DFT-PBEsol run on a single Co adatom on Ta(110) with Ga in a quarter of its top layer (remark: the same calculation in r2SCAN+rVV10 missed its lab check on metal adatoms; the added element's arrangement is assumed) finished: adsorption energy referenced to the isolated gas-phase atom (negative if bound) = -5.460 eV